[PBEsol] H-covered Si(001)-2×1, band of the twist of BH2 bonded to two Si (one mode per cell) at the reacting site after the step BH3(g) + H* → BH2* + H2(g) (at a surface Si atom), 2.4 nm² cell (remark: not checked against measurements; the product may have lower forms): infrared intensity (per cell, field normal to the surface) = 0.0 km/mol